Simulation summary

Calculations on Ni(CH3CH(CH2)NC(CH3)NCH(CH3)CH3)(iPr-amd) adsorbed on Ni/Si-terminated NiSi(010) (axes b < a < c) (iPr-amd: N,N'-diisopropylacetamidinate) with rev-vdW-DF2 (remark: the surface itself rearranges; some starts fell apart, so it may be short-lived) yield a longest nickel-nitrogen bond length in the adsorbate of 2.12 angstrom. Calculations on the band of the Si-O stretch of OH bonded to Si (mixed with the motion of the slab's own bonds; one mode per cell) at the reacting site after the step O-HfBr3* + H2S → O-HfBr2(SH)* + HBr (earlier: HfBr4 binds at O-H and loses Br as HBr) on Q³ α-cristobalite SiO2(101) surface (4.9 SiOH nm⁻²) (slab model with a cell area of 1.6 nm²) with GGA-PBEsol (remark: not checked against measurements; the product may have lower forms) yield an infrared intensity I⊥ (per cell, field perpendicular to the surface plane) of 40 km/mol. Calculations on atomic Co adsorbed on Al/Co-terminated CoAl(110) precovered with 6.6 Cl per nm² (0.91 nm² cell) with optB88-vdW//rev-vdW-DF2 (remark: the same calculation in rev-vdW-DF2 missed its lab check on clean surfaces; the program warned about an electronic state) yield a change in E_ads with respect to the pristine surface (positive = less strongly bound) of -0.07 eV. Calculations on cubic BN (F-43m) with Be on 6.25% of the B sites (5.3×10²¹ cm⁻³) (periodic array of neutral dopants, at the undoped r2SCAN lattice, no spin-orbit coupling) with LAK on r²SCAN geometries (remark: the same calculation in HSE06 missed its lab check) yield a free-hole optical mass m_opt of 0.806 m₀ and an unscreened plasma energy ħω_p of 3.02 eV.